| crystal | symmetry | functional | remark | formation energy per atom [eV per atom] |
|---|---|---|---|---|
| AlB4N5 | Imm2 | MACE-MPA-0 (machine-learned potential) | - | -1.10 |
| Sr2Cu2Cr2TeS5 | Pm, #6 | WC | doubtful: it includes the strain energy of another functional's geometry | -1.05 |